{"compound": "SiC", "space_group": "P63mc, no. 186", "system": "W substituting for Si at the C-core basal-plane 90° Shockley partial, 4H polytype, Burgers vector 1/3⟨1-100⟩, line along ⟨11-20⟩, glide plane (0001), core structure: glide set, with the double-period reconstruction, one defect per 12.3 Å of line", "method": "r²SCAN", "distance between W and its closest neighboring atom at the core, charge 0 [Å]": 1.83, "net atomic charge of W at the dislocation core from Löwdin population analysis, charge state 0 [e]": 1.16, "distance from the dislocation core center to the most stable site, q = 0 [Å]": 0.6, "percentage excess in Voronoi volume, in the pristine core, at its preferred site in charge state 0 [%]": 5.9}
{"compound": "Si", "space_group": "Fd-3m, no. 227", "system": "W replacing Si at the 90° Lomer dislocation, Burgers vector 1/2⟨110⟩, line along ⟨110⟩, glide plane (001), core structure: 5/7 ring, one defect per 15.4 Å of line", "method": "r²SCAN", "remark": "the crystal between the cell's cores is strongly sheared", "nearest-neighbor distance of W in bulk, q = 0 [Å]": 2.44, "Löwdin charge of W in the bulk, charge state 0 [e]": 0.45, "local magnetic moment of W in the bulk host, charge state 0 (Hirshfeld partitioning) [Bohr magnetons]": 1.46, "relaxation volume in the bulk, charge state 0 [Å³]": 6.2}